Relaxed structures from a DFT study of Ir(C2H4)2 adsorbed on Ir(100)

They can include metastable forms and reference structures, such as a clean host or a free molecule. Learned potentials proposed many of the starting structures, and made any amorphous part.

A slab (C4H8Ir81), relaxed in rev-vdW-DF2 with the first 48 atoms held:
93
Lattice="10.9144 0 0 0 10.9144 0 0 0 25" pbc="T T F"
Ir 0 0 6
Ir 2.729 0 6
Ir 5.457 0 6
Ir 8.186 0 6
Ir 0 2.729 6
Ir 2.729 2.729 6
Ir 5.457 2.729 6
Ir 8.186 2.729 6
Ir 0 5.457 6
Ir 2.729 5.457 6
Ir 5.457 5.457 6
Ir 8.186 5.457 6
Ir 0 8.186 6
Ir 2.729 8.186 6
Ir 5.457 8.186 6
Ir 8.186 8.186 6
Ir 1.364 1.364 7.929
Ir 4.093 1.364 7.929
Ir 6.822 1.364 7.929
Ir 9.55 1.364 7.929
Ir 1.364 4.093 7.929
Ir 4.093 4.093 7.929
Ir 6.822 4.093 7.929
Ir 9.55 4.093 7.929
Ir 1.364 6.822 7.929
Ir 4.093 6.822 7.929
Ir 6.822 6.822 7.929
Ir 9.55 6.822 7.929
Ir 1.364 9.55 7.929
Ir 4.093 9.55 7.929
Ir 6.822 9.55 7.929
Ir 9.55 9.55 7.929
Ir 0 0 9.859
Ir 2.729 0 9.859
Ir 5.457 0 9.859
Ir 8.186 0 9.859
Ir 0 2.729 9.859
Ir 2.729 2.729 9.859
Ir 5.457 2.729 9.859
Ir 8.186 2.729 9.859
Ir 0 5.457 9.859
Ir 2.729 5.457 9.859
Ir 5.457 5.457 9.859
Ir 8.186 5.457 9.859
Ir 0 8.186 9.859
Ir 2.729 8.186 9.859
Ir 5.457 8.186 9.859
Ir 8.186 8.186 9.859
Ir 1.359 1.356 11.817
Ir 4.085 1.37 11.804
Ir 6.813 1.368 11.815
Ir 9.551 1.359 11.835
Ir 1.365 4.093 11.805
Ir 4.095 4.1 11.805
Ir 6.83 4.086 11.83
Ir 9.543 4.083 11.827
Ir 1.372 6.817 11.805
Ir 4.099 6.82 11.81
Ir 6.83 6.829 11.829
Ir 9.55 6.827 11.826
Ir 1.362 9.544 11.818
Ir 4.091 9.548 11.811
Ir 6.827 9.555 11.833
Ir 9.547 9.553 11.824
Ir 2.727 0 13.632
Ir 5.426 0.007 13.625
Ir 0.029 2.736 13.632
Ir 2.729 2.732 13.631
Ir 5.426 2.738 13.629
Ir 0.012 5.453 13.632
Ir 2.731 5.455 13.635
Ir 5.453 5.458 13.64
Ir 8.19 5.472 13.642
Ir 2.737 8.178 13.63
Ir 5.451 8.186 13.638
Ir 8.186 2.776 13.709
Ir 0.043 8.173 13.677
Ir 8.176 8.192 13.702
Ir 0.026 10.908 13.691
Ir 8.123 0.019 13.76
C 8.094 1.175 15.531
H 8.278 2.367 15.5
Ir 9.577 9.567 15.458
H 7.087 1.097 15.959
C 9.166 0.566 16.37
H 10.119 1.116 16.357
H 9.269 7.058 16.527
H 0.148 7.467 16.511
C 10.04 7.821 16.662
H 8.834 0.391 17.404
C 9.794 8.954 17.482
H 8.837 9.052 18.005
H 10.625 9.486 17.954

A slab (C4H8Ir81), relaxed in rev-vdW-DF2 with the first 48 atoms held:
93
Lattice="10.9144 0 0 0 10.9144 0 0 0 25" pbc="T T F"
Ir 0 0 6
Ir 2.729 0 6
Ir 5.457 0 6
Ir 8.186 0 6
Ir 0 2.729 6
Ir 2.729 2.729 6
Ir 5.457 2.729 6
Ir 8.186 2.729 6
Ir 0 5.457 6
Ir 2.729 5.457 6
Ir 5.457 5.457 6
Ir 8.186 5.457 6
Ir 0 8.186 6
Ir 2.729 8.186 6
Ir 5.457 8.186 6
Ir 8.186 8.186 6
Ir 1.364 1.364 7.929
Ir 4.093 1.364 7.929
Ir 6.822 1.364 7.929
Ir 9.55 1.364 7.929
Ir 1.364 4.093 7.929
Ir 4.093 4.093 7.929
Ir 6.822 4.093 7.929
Ir 9.55 4.093 7.929
Ir 1.364 6.822 7.929
Ir 4.093 6.822 7.929
Ir 6.822 6.822 7.929
Ir 9.55 6.822 7.929
Ir 1.364 9.55 7.929
Ir 4.093 9.55 7.929
Ir 6.822 9.55 7.929
Ir 9.55 9.55 7.929
Ir 0 0 9.859
Ir 2.729 0 9.859
Ir 5.457 0 9.859
Ir 8.186 0 9.859
Ir 0 2.729 9.859
Ir 2.729 2.729 9.859
Ir 5.457 2.729 9.859
Ir 8.186 2.729 9.859
Ir 0 5.457 9.859
Ir 2.729 5.457 9.859
Ir 5.457 5.457 9.859
Ir 8.186 5.457 9.859
Ir 0 8.186 9.859
Ir 2.729 8.186 9.859
Ir 5.457 8.186 9.859
Ir 8.186 8.186 9.859
Ir 1.363 1.359 11.835
Ir 4.101 1.368 11.815
Ir 6.83 1.37 11.804
Ir 9.556 1.356 11.817
Ir 1.371 4.083 11.827
Ir 4.084 4.086 11.83
Ir 6.82 4.1 11.805
Ir 9.549 4.093 11.805
Ir 1.365 6.827 11.826
Ir 4.085 6.829 11.829
Ir 6.815 6.82 11.81
Ir 9.542 6.817 11.805
Ir 6.823 9.548 11.811
Ir 9.552 9.544 11.818
Ir 1.367 9.553 11.824
Ir 4.087 9.555 11.833
Ir 5.488 0.007 13.625
Ir 8.187 0 13.632
Ir 5.488 2.738 13.629
Ir 8.185 2.732 13.631
Ir 10.886 2.736 13.632
Ir 2.725 5.472 13.642
Ir 5.461 5.458 13.64
Ir 8.184 5.455 13.635
Ir 10.903 5.453 13.632
Ir 5.463 8.186 13.638
Ir 8.178 8.178 13.63
Ir 2.728 2.776 13.709
Ir 2.738 8.192 13.702
Ir 10.872 8.173 13.677
Ir 10.888 10.908 13.691
Ir 2.791 0.018 13.76
C 2.818 1.174 15.531
H 2.634 2.367 15.5
Ir 1.336 9.566 15.458
H 3.825 1.097 15.96
C 1.745 0.565 16.37
H 0.793 1.116 16.355
H 1.631 7.056 16.528
H 10.753 7.473 16.51
C 0.863 7.822 16.662
H 2.077 0.392 17.404
C 1.114 8.954 17.482
H 2.071 9.048 18.005
H 0.285 9.49 17.954

A slab (C4H8Ir81), relaxed in rev-vdW-DF2 with the first 48 atoms held:
93
Lattice="10.9144 0 0 0 10.9144 0 0 0 25" pbc="T T F"
Ir 0 0 6
Ir 2.729 0 6
Ir 5.457 0 6
Ir 8.186 0 6
Ir 0 2.729 6
Ir 2.729 2.729 6
Ir 5.457 2.729 6
Ir 8.186 2.729 6
Ir 0 5.457 6
Ir 2.729 5.457 6
Ir 5.457 5.457 6
Ir 8.186 5.457 6
Ir 0 8.186 6
Ir 2.729 8.186 6
Ir 5.457 8.186 6
Ir 8.186 8.186 6
Ir 1.364 1.364 7.929
Ir 4.093 1.364 7.929
Ir 6.822 1.364 7.929
Ir 9.55 1.364 7.929
Ir 1.364 4.093 7.929
Ir 4.093 4.093 7.929
Ir 6.822 4.093 7.929
Ir 9.55 4.093 7.929
Ir 1.364 6.822 7.929
Ir 4.093 6.822 7.929
Ir 6.822 6.822 7.929
Ir 9.55 6.822 7.929
Ir 1.364 9.55 7.929
Ir 4.093 9.55 7.929
Ir 6.822 9.55 7.929
Ir 9.55 9.55 7.929
Ir 0 0 9.859
Ir 2.729 0 9.859
Ir 5.457 0 9.859
Ir 8.186 0 9.859
Ir 0 2.729 9.859
Ir 2.729 2.729 9.859
Ir 5.457 2.729 9.859
Ir 8.186 2.729 9.859
Ir 0 5.457 9.859
Ir 2.729 5.457 9.859
Ir 5.457 5.457 9.859
Ir 8.186 5.457 9.859
Ir 0 8.186 9.859
Ir 2.729 8.186 9.859
Ir 5.457 8.186 9.859
Ir 8.186 8.186 9.859
Ir 1.361 1.362 11.817
Ir 4.082 1.353 11.803
Ir 6.82 1.367 11.83
Ir 9.549 1.364 11.819
Ir 1.364 4.093 11.823
Ir 4.098 4.09 11.831
Ir 6.822 4.093 11.819
Ir 9.545 4.095 11.831
Ir 1.368 6.824 11.817
Ir 4.094 6.822 11.819
Ir 6.823 6.819 11.83
Ir 9.562 6.833 11.803
Ir 4.09 9.547 11.817
Ir 1.364 9.55 11.819
Ir 6.822 9.55 11.824
Ir 9.553 9.553 11.817
Ir 0 0.001 13.641
Ir 2.729 0.002 13.639
Ir 5.45 0.004 13.636
Ir 0.001 2.728 13.639
Ir 2.731 2.721 13.634
Ir 2.728 5.458 13.639
Ir 10.913 5.464 13.634
Ir -0.001 8.184 13.639
Ir 2.729 8.185 13.641
Ir 5.456 8.189 13.64
Ir 8.193 8.181 13.636
Ir 8.187 10.911 13.64
Ir 5.465 2.724 13.679
Ir 8.194 2.713 13.687
Ir 5.449 5.473 13.687
Ir 8.178 5.462 13.679
Ir 6.822 4.093 15.491
H 4.254 3.276 16.197
H 9.388 4.911 16.198
H 6.162 1.733 16.735
H 7.48 6.458 16.728
C 5.105 3.637 16.78
C 8.536 4.553 16.782
C 6.172 2.764 17.096
C 7.469 5.427 17.093
H 8.75 3.687 17.413
H 4.889 4.505 17.408
H 6.765 2.932 17.999
H 6.874 5.262 17.995

A slab (C4H8Ir81), relaxed in rev-vdW-DF2 with the first 48 atoms held:
93
Lattice="10.9144 0 0 0 10.9144 0 0 0 25" pbc="T T F"
Ir 0 0 6
Ir 2.729 0 6
Ir 5.457 0 6
Ir 8.186 0 6
Ir 0 2.729 6
Ir 2.729 2.729 6
Ir 5.457 2.729 6
Ir 8.186 2.729 6
Ir 0 5.457 6
Ir 2.729 5.457 6
Ir 5.457 5.457 6
Ir 8.186 5.457 6
Ir 0 8.186 6
Ir 2.729 8.186 6
Ir 5.457 8.186 6
Ir 8.186 8.186 6
Ir 1.364 1.364 7.929
Ir 4.093 1.364 7.929
Ir 6.822 1.364 7.929
Ir 9.55 1.364 7.929
Ir 1.364 4.093 7.929
Ir 4.093 4.093 7.929
Ir 6.822 4.093 7.929
Ir 9.55 4.093 7.929
Ir 1.364 6.822 7.929
Ir 4.093 6.822 7.929
Ir 6.822 6.822 7.929
Ir 9.55 6.822 7.929
Ir 1.364 9.55 7.929
Ir 4.093 9.55 7.929
Ir 6.822 9.55 7.929
Ir 9.55 9.55 7.929
Ir 0 0 9.859
Ir 2.729 0 9.859
Ir 5.457 0 9.859
Ir 8.186 0 9.859
Ir 0 2.729 9.859
Ir 2.729 2.729 9.859
Ir 5.457 2.729 9.859
Ir 8.186 2.729 9.859
Ir 0 5.457 9.859
Ir 2.729 5.457 9.859
Ir 5.457 5.457 9.859
Ir 8.186 5.457 9.859
Ir 0 8.186 9.859
Ir 2.729 8.186 9.859
Ir 5.457 8.186 9.859
Ir 8.186 8.186 9.859
Ir 1.366 1.367 11.821
Ir 4.098 1.367 11.829
Ir 6.813 1.372 11.835
Ir 9.535 1.382 11.835
Ir 1.365 4.081 11.806
Ir 4.096 4.087 11.811
Ir 6.824 4.104 11.828
Ir 9.547 4.096 11.821
Ir 1.367 6.829 11.81
Ir 4.087 6.825 11.81
Ir 6.825 6.819 11.812
Ir 9.56 6.828 11.811
Ir 4.096 9.549 11.824
Ir 6.823 9.546 11.831
Ir 1.368 9.557 11.815
Ir 9.555 9.556 11.815
Ir 0.003 0.001 13.641
Ir 2.732 0.001 13.643
Ir 0.019 2.729 13.642
Ir 2.738 2.728 13.645
Ir 0.021 5.46 13.628
Ir 2.707 5.457 13.624
Ir 0.005 8.194 13.636
Ir 2.725 8.191 13.638
Ir 5.457 10.912 13.646
Ir 8.19 10.902 13.638
Ir 8.227 2.728 13.706
Ir 5.459 2.776 13.719
Ir 5.343 5.479 13.661
Ir 8.29 5.489 13.676
Ir 5.456 8.176 13.686
Ir 8.197 8.182 13.683
Ir 6.802 6.528 15.408
H 7.796 2.9 15.453
C 6.608 3.185 15.455
H 6.292 2.346 16.106
C 6.55 4.505 16.216
H 7.816 8.789 16.623
H 5.979 8.853 16.633
H 5.569 4.566 16.715
C 6.878 8.241 16.738
H 7.331 4.497 16.997
C 6.84 7.033 17.484
H 7.753 6.648 17.948
H 5.913 6.712 17.968

A slab (C4H8Ir81), relaxed in rev-vdW-DF2 with the first 48 atoms held:
93
Lattice="10.9144 0 0 0 10.9144 0 0 0 25" pbc="T T F"
Ir 0 0 6
Ir 2.729 0 6
Ir 5.457 0 6
Ir 8.186 0 6
Ir 0 2.729 6
Ir 2.729 2.729 6
Ir 5.457 2.729 6
Ir 8.186 2.729 6
Ir 0 5.457 6
Ir 2.729 5.457 6
Ir 5.457 5.457 6
Ir 8.186 5.457 6
Ir 0 8.186 6
Ir 2.729 8.186 6
Ir 5.457 8.186 6
Ir 8.186 8.186 6
Ir 1.364 1.364 7.929
Ir 4.093 1.364 7.929
Ir 6.822 1.364 7.929
Ir 9.55 1.364 7.929
Ir 1.364 4.093 7.929
Ir 4.093 4.093 7.929
Ir 6.822 4.093 7.929
Ir 9.55 4.093 7.929
Ir 1.364 6.822 7.929
Ir 4.093 6.822 7.929
Ir 6.822 6.822 7.929
Ir 9.55 6.822 7.929
Ir 1.364 9.55 7.929
Ir 4.093 9.55 7.929
Ir 6.822 9.55 7.929
Ir 9.55 9.55 7.929
Ir 0 0 9.859
Ir 2.729 0 9.859
Ir 5.457 0 9.859
Ir 8.186 0 9.859
Ir 0 2.729 9.859
Ir 2.729 2.729 9.859
Ir 5.457 2.729 9.859
Ir 8.186 2.729 9.859
Ir 0 5.457 9.859
Ir 2.729 5.457 9.859
Ir 5.457 5.457 9.859
Ir 8.186 5.457 9.859
Ir 0 8.186 9.859
Ir 2.729 8.186 9.859
Ir 5.457 8.186 9.859
Ir 8.186 8.186 9.859
Ir 1.354 1.353 11.83
Ir 4.086 1.369 11.809
Ir 6.822 1.364 11.82
Ir 9.555 1.363 11.834
Ir 1.371 4.087 11.809
Ir 4.092 4.095 11.812
Ir 6.816 4.097 11.812
Ir 9.55 4.094 11.808
Ir 1.373 6.812 11.809
Ir 4.097 6.815 11.813
Ir 6.828 6.83 11.825
Ir 9.556 6.831 11.822
Ir 1.358 9.54 11.819
Ir 4.093 9.546 11.809
Ir 6.825 9.555 11.835
Ir 9.532 9.564 11.838
Ir 5.418 0.005 13.626
Ir 0.004 2.739 13.638
Ir 2.73 2.731 13.64
Ir 5.453 2.729 13.637
Ir 8.179 2.763 13.627
Ir 0.007 5.441 13.624
Ir 2.727 5.456 13.637
Ir 5.456 5.455 13.64
Ir 8.19 5.458 13.634
Ir 2.739 8.176 13.63
Ir 5.451 8.183 13.639
Ir 2.732 10.91 13.633
Ir 0.038 0.007 13.699
Ir 0.018 8.172 13.679
Ir 8.172 8.161 13.694
Ir 8.147 0.003 13.756
H 7.699 0.969 15.404
Ir 9.685 9.55 15.531
C 8.081 0.064 16.036
H 0.768 7.585 16.134
H 9.867 1.238 16.411
H 9.977 6.954 16.425
C 10.66 7.806 16.456
H 7.25 10.445 16.502
C 9.278 0.381 16.75
C 10.453 8.855 17.39
H 0.385 9.464 17.719
H 9.327 0.176 17.821
H 9.636 8.778 18.116

A slab (C4H8Ir81), relaxed in rev-vdW-DF2 with the first 48 atoms held:
93
Lattice="10.9144 0 0 0 10.9144 0 0 0 25" pbc="T T F"
Ir 0 0 6
Ir 2.729 0 6
Ir 5.457 0 6
Ir 8.186 0 6
Ir 0 2.729 6
Ir 2.729 2.729 6
Ir 5.457 2.729 6
Ir 8.186 2.729 6
Ir 0 5.457 6
Ir 2.729 5.457 6
Ir 5.457 5.457 6
Ir 8.186 5.457 6
Ir 0 8.186 6
Ir 2.729 8.186 6
Ir 5.457 8.186 6
Ir 8.186 8.186 6
Ir 1.364 1.364 7.929
Ir 4.093 1.364 7.929
Ir 6.822 1.364 7.929
Ir 9.55 1.364 7.929
Ir 1.364 4.093 7.929
Ir 4.093 4.093 7.929
Ir 6.822 4.093 7.929
Ir 9.55 4.093 7.929
Ir 1.364 6.822 7.929
Ir 4.093 6.822 7.929
Ir 6.822 6.822 7.929
Ir 9.55 6.822 7.929
Ir 1.364 9.55 7.929
Ir 4.093 9.55 7.929
Ir 6.822 9.55 7.929
Ir 9.55 9.55 7.929
Ir 0 0 9.859
Ir 2.729 0 9.859
Ir 5.457 0 9.859
Ir 8.186 0 9.859
Ir 0 2.729 9.859
Ir 2.729 2.729 9.859
Ir 5.457 2.729 9.859
Ir 8.186 2.729 9.859
Ir 0 5.457 9.859
Ir 2.729 5.457 9.859
Ir 5.457 5.457 9.859
Ir 8.186 5.457 9.859
Ir 0 8.186 9.859
Ir 2.729 8.186 9.859
Ir 5.457 8.186 9.859
Ir 8.186 8.186 9.859
Ir 1.353 1.362 11.814
Ir 4.082 1.357 11.821
Ir 6.821 1.365 11.807
Ir 9.546 1.37 11.811
Ir 1.363 4.092 11.812
Ir 4.096 4.083 11.806
Ir 6.826 4.095 11.809
Ir 9.548 4.096 11.808
Ir 1.368 6.826 11.836
Ir 4.102 6.814 11.815
Ir 6.825 6.825 11.833
Ir 9.56 6.832 11.834
Ir 1.372 9.543 11.823
Ir 6.816 9.541 11.832
Ir 4.092 9.553 11.831
Ir 9.552 9.557 11.823
Ir 5.467 0.024 13.631
Ir 8.179 0.012 13.632
Ir 2.725 2.724 13.633
Ir 5.462 2.731 13.636
Ir 8.184 2.73 13.637
Ir 10.907 2.737 13.632
Ir 2.736 5.427 13.625
Ir 5.463 5.432 13.632
Ir 10.912 5.445 13.639
Ir 8.188 5.452 13.64
Ir 8.198 8.19 13.649
Ir 2.738 0.027 13.695
Ir 10.898 0.019 13.682
Ir 2.765 8.138 13.737
Ir 5.446 8.181 13.696
Ir 10.904 8.177 13.699
Ir 1.375 9.63 15.452
C 4.853 8.247 15.749
C 3.364 8.05 15.764
H 5.177 9.227 16.125
H 3.03 7.084 16.165
H 5.398 7.434 16.251
H 2.896 8.865 16.437
H 10.608 0.694 16.482
H 9.817 9.952 16.601
C 10.736 10.539 16.663
C 0.911 10.085 17.458
H 1.629 10.808 17.861
H 0.816 9.161 18.04
